Calculated properties

r²SCAN on HSE06 geometries gives a N self-interstitial in wurtzite gallium nitride (P63mc) (charge +2, spin 1/2, about C1 symmetry, nucleus: Ga with 4 N at 1.87 to 2.12 Å, 2.12 Å from the atom with the most spin) (remark: the isotropic part lacks core polarization; in a test radical the isotropic part was over 25% off the all-electron value) an isotropic hf interaction constant a of ⁶⁹Ga of -2.28 MHz and an anisotropic part (A∥ − a_iso)/2 of the ⁶⁹Ga hyperfine interaction of 2.00 MHz.
PBEsol on rescaled r²SCAN geometries predicts that the V_Rh–O complex in RhSi (rhodium silicide) (Pnma) (O coordinated by 3 Si) (remark: not checked against measurements) has a binding energy Eb between the vacancy and the O interstitial (zero-point vibrations omitted, positive if binding is favourable) of 2.97 eV and an O–vacancy binding energy (relative to interstitial O, positive for attraction, with r2SCAN ZPE correction) of 2.96 eV.
DFT-PBEsol gives a single platinum adatom on a pseudomorphic silver monolayer on platinum (111) (remark: not checked against measurements; the added element's arrangement is assumed) an Ed (hopping, easiest direction) of 0.092 eV.
HSE06-D3(BJ)//r²SCAN+rVV10 predicts that the reaction Al(Me2amd)2* + F* → Al vacancy + AlF(Me2amd)2(g) (Me2amd = N,N'-dimethylacetamidinate) at a top Al atom (originally bonded to 3 F and 3 O) on fluorinated α-Al2O3(0001) with 10.2 F/nm² (with surface reconstruction, 1.37 nm² surface cell) (remark: not checked against measurements; the starting site has a lower form; the surface has many rebuilt forms, and lower ones may exist) has an E_des of the etch product of 6.30 eV.
DD-r²SCAN gives Si on In's site next to interstitial O in bixbyite In2O3 (Ia-3) (in its lowest form at each charge) (remark: the supercell may bias an open shell's anisotropy; not checked against measurements) a min. slope of formation energy vs. (001) biaxial tensile strain across orientational variants of the defect, q = +2, EF = VBM of 11 meV/%, a biaxial strain coefficient of the defect formation energy ((001) plane, tensile positive), highest value over all orientations, charge state +2, Fermi energy at the valence-band edge of 75 meV/%, a lowest slope of formation energy vs. tensile strain among defect orientations, uniaxial stress along [110], charge +2, Fermi level at the valence band maximum of -87 meV/% and a max ∂E_form/∂ε for [110] uniaxial stress, tension positive, maximum taken over orientations, charge state q = +2, εF = VBM of 99 meV/%.
rev-vdW-DF2//r²SCAN+rVV10 gives the reaction O-H* + Ru(acac)2(CO)2 → O-Ru(acac)(CO)2* + Hacac (Ru(acac)2(CO)2 = bis(acetylacetonato)dicarbonylruthenium) at a full inhibitor layer of acetic acid (bound by AcOH + OH* → C2H3O2* + H2O; 3.4 per nm²) on amorphous SiO2 with 4.1 OH per nm² (1.45 nm² cell) (remark: not checked against measurements; crowded by its periodic images; from a constrained structure, not a true saddle; one patch of a glass that a learned potential made; other bonds change too; the slab has a lower form) an activation energy from the adsorbed state of 2.27 eV.
DFT (r2SCAN) predicts that an O atom (bonded to 2 In and 1 Ga; 2.77 Å from the defect) at interstitial H (charge -1; as H on metal; nearest metals Zn at 1.6 Å, In at 2.1 Å, Ga at 2.7 Å, Zn at 2.8 Å and In at 3.2 Å) in amorphous In-Ga-Zn-O (In:Ga:Zn = 2:1:1) (remark: not checked against measurements; a learned potential made the glass; usually not the lowest form at this charge; without the cell's charged background, about 0.2 eV higher per unit of positive charge; with the core hole its sign may differ) has an O 1s XPS binding energy shift (initial-state approximation) referenced to the mean of all O sites in the defect-free film of -0.21 eV and an initial-state oxygen 1s core-electron binding energy minus that of the same atom without the defect of 0.06 eV.
PBE0-D3(BJ)//ωB97X-D3(BJ) gives the bimolecular gas-phase insertion step SiCl2 + AlH(CH3)2 → AlH(SiCl2CH3)(CH3) an enthalpy of reaction at 298 K of -168.9 kJ mol⁻¹.